When the (20-21) surface plane of hexagonal CdAg4Ba [P-6m2] is calculated with r2SCAN, the surface formation energy is 0.70 J/m^2. We ran PBEsol on rhombohedral Hf2B2N [R-3m] and found that its formation energy is -1.36 eV atom⁻¹. When cubic Pb2Cs2O3 [I213] (temperature: 300) is calculated with r2SCAN, the phonon thermal conductivity along the c axis at 300 K from r2SCAN Boltzmann transport calculations is 0.83 W/m-K. When ThS2 [P-3m1] is calculated with HSE06+D3, the computed minimum direct energy gap is 3.73 eV, the density is 5.84 g/cm3 and the decomposition energy (negative if stable) is 281 meV/atom. When ThS2 (Pnma) is measured, the density is 7.3 g/cm³ (pycnometry).